DFT results

an unsupported 6-cation-layer slab model of the rutile (P42/mnm) TiO2 (100) surface (2×2 supercell, 3 HF adsorbed on each surface per 54 Å² cell) was studied in one-shot HSE06 on r2SCAN+rVV10 orbitals and geometries (remark: not checked against measurements; these methods wrongly put other TiO2 phases below rutile), where its ΔE vs. bulk rutile (P42/mnm) + free HF at 0 K equals -85.0 meV per cation.